Calculated properties

According to r²SCAN, V<sub>5</sub>Nb<sub>3</sub> (P4/mmm, tetragonal) has a volumetric mass density of 7.331 g cm⁻³, a mean NN distance of 2.651 Å, a lattice parameter a of 3.100 Å, a unit cell dimension c of 12.57 Å and an average Nb-site bond length (8 nearest neighbors) of 2.738 Å.
According to SevenNet-0 (machine-learned potential), AgCdPS<sub>4</sub> (I-4, tetragonal) has a lowest zone-center optical phonon frequency (negative if imaginary) of 32.04 cm^-1.
At the TPSS level, Sc<sub>3</sub>CoAu<sub>2</sub> (P4/mmm, tetragonal) shows a magnetic moment of 0.09 μ_B/atom.
At the PBEsol level, Hf<sub>2</sub>MnIr<sub>2</sub>NiAl<sub>2</sub> (P-4m2, tetragonal) shows a volumetric mass density of 12.97 g cm⁻³, a mean NN distance of 2.655 Å, a lattice parameter a of 4.344 Å, a unit cell dimension c of 6.166 Å and an average Hf-site bond length (8 nearest neighbors) of 2.664 Å.
According to PET-OMat-S+D3(BJ) (machine-learned potential), zinc-blende ZnS (F-43m) has a ΔE relative to P3m1 of -0.08 meV/atom.
At the BEEF-vdW level, Ga<sub>6</sub>NP<sub>4</sub>As (P3m1, trigonal) shows a c<sub>44</sub> of 42.19 GPa, a Hill-averaged Poisson ratio of 0.275, a Vickers hardness (empirical model) of 6.044 GPa, a polycrystalline P-wave velocity of 5.439 km/s, a polycrystalline shear wave velocity of 3.029 km/s and a Debye characteristic temperature from elastic data of 369.8 K.
According to SevenNet-l3i5 (machine-learned potential), CsKNb<sub>2</sub>O<sub>6</sub> (Amm2, orthorhombic) has an enthalpy of formation of -2.34 eV/atom.
According to HLE17, H2Ca2O3 (P-3m1) (-0.8% uniaxial strain along [11-20]) (remark: doubtful) has an electron effective mass of 0.99 mₑ.
According to MACE-MPA-0 (machine-learned potential), Mg<sub>3</sub>WN<sub>4</sub> (C2/m, monoclinic) has a lowest zone-center optical phonon frequency (negative if imaginary) of 93.92 cm^-1.
At the HSE06 level, hcp Mo shows a DOS within ~0.2 eV of E<sub>F</sub> of 0.811 states/eV per atom and a mean carrier speed at the Fermi energy of 7.372 10⁵ m/s.
At the PBEsol level, MgLa<sub>4</sub>Ag<sub>2</sub>Zn (R-3m, rhombohedral) shows a c<sub>33</sub> of 86.34 GPa, a c<sub>44</sub> of 9.35 GPa, a Hill-averaged Poisson ratio of 0.402, a polycrystalline P-wave velocity of 3.104 km/s, a polycrystalline shear wave velocity of 1.258 km/s and a Debye characteristic temperature from elastic data of 141.6 K.
According to GW (G0W0@r2SCAN), Cs<sub>2</sub>WO<sub>3</sub> (P-62c, hexagonal) has a theoretical band gap E<sub>g</sub> of 4.86 eV.